compound, space group, system, functional, remark, result
ZnTe, #216, "Li(i) diffusion, zinc-blende, +1 charge state", DFT-HSE06, -, migration barrier (in all three dimensions) 0.34 eV
pseudowollastonite-type BaGeO3, #15, native O interstitial, r2SCAN with HSE06 band edges, -, unpaired electrons (charge +1) 1; unpaired electrons (charge 0) 0.00; unpaired electrons (charge -2) 0.00
scheelite-type SrWO4, -, Nb dopant on a W site, r2SCAN with HSE06 band edges, further charges may be stable, zero phonon line (electron capture at charge 0) 4.27 eV; relaxation energy (electron capture at charge 0) 1.09 eV; mean phonon energy (electron capture at charge 0) 58 meV; lower bound on the Huang Rhys factor (electron capture at charge 0) 19.0; classical barrier to nonradiative capture (electron capture at charge 0) 2.30 eV; emission peak if radiative (electron capture at charge 0) 3.18 eV
cubic Y2O3, #206, Ge dopant on an Y site neighboring a native O interstitial, DFT-HSE06, -, metastable transition level above valence band (+1/0) 2.49 eV; metastable transition level below conduction band (+1/0) 3.16 eV; metastable transition level above valence band (-2/-3) 3.66 eV; metastable transition level below conduction band (-2/-3) 2.00 eV